DFT results

| formula | symmetry | case | functional | remark | result |
|---|---|---|---|---|---|
| α-quartz SiO2 | P3221 | N on O's site next to S on O's site, charge -1 | r2SCAN | - | Bader charge of O (one atom 3.4 Å from the defect's centre) -1.62 e; Bader charge of O (mean over 2 atoms 3.8 Å from the defect's centre) -1.62 e; Bader charge of O (one atom 3.9 Å from the defect's centre) -1.62 e; Bader charge of O (one atom 4.2 Å from the defect's centre) -1.62 e; Bader charge of O (one atom 4.4 Å from the defect's centre) -1.62 e; Bader charge of O (one atom 4.6 Å from the defect's centre) -1.62 e |
| fluorinated (0001) surface of α-Al2O3 with a bridging F density of 15.3 nm⁻² | - | O atom (bonded to F and 2 Al of the surface) of reacted atomic O (turned into FO (with F from the slab, on Al)), adsorbed at a surface density of 0.73 × 10¹⁴ per cm² | r2SCAN on r2SCAN+rVV10 geometries | other products may be lower | Bader charge of O (ground state) -0.70 e |
| InGaZnO4 | P2/m | complex of N substituting for O and F substituting for O, Ga and Zn in ordered rows, defect charge 0, first O site: O–Ga 1.88–2.15 Å (×2), O–Zn 1.97 Å (×2), second O site: O–Ga 1.89–1.90 Å (×2), O–Zn 1.99–2.34 Å (×2) | r2SCAN | - | Bader charge of O (one atom 3.9 Å from the defect's centre) -1.28 e; Bader charge of In (one atom 4.1 Å from the defect's centre) 1.94 e; Bader charge of O (one atom 4.1 Å from the defect's centre) -1.30 e |
| m-HfO2 | - | complex of interstitial O and Ti substituting for Hf, defect charge -2, O site with CN = 3, host d(O–Hf) = 2.04–2.14 Å | r2SCAN | - | Bader charge of O (one atom 3.2 Å from the defect's centre) -1.33 e; Bader charge of O (one atom 3.7 Å from the defect's centre) -1.33 e; Bader charge of O (one atom 3.8 Å from the defect's centre, the lower in value of 2 sorts there) -1.35 e; Bader charge of O (one atom 3.8 Å from the defect's centre, the higher in value of 2 sorts there) -1.28 e; Bader charge of O (one atom 4.0 Å from the defect's centre) -1.28 e; Bader charge of O (one atom 4.2 Å from the defect's centre, the lower in value of 2 sorts there) -1.36 e |